DFT results

S [R-3]
functional: diffusion Monte Carlo on cohesion (with LDA's fixed nodes)
cohesive energy by diffusion Monte Carlo: 2.79 eV per atom
experimental value: S (Fddd): cohesive energy 276.98 kJ/mol, or 2.8707 eV per atom (atomisation enthalpy from standard state)

Sr3P6O6N8 [P-3]
functional: diffusion Monte Carlo on cohesion (with LDA's fixed nodes)
cohesive energy by diffusion Monte Carlo: 5.29 eV per atom

KNOF2 [Pnma]
functional: diffusion Monte Carlo on cohesion (with LDA's fixed nodes)
cohesive energy by diffusion Monte Carlo: 3.34 eV per atom

KZrS2F [Pnma]
functional: diffusion Monte Carlo on cohesion (with LDA's fixed nodes)
cohesive energy by diffusion Monte Carlo: 4.89 eV per atom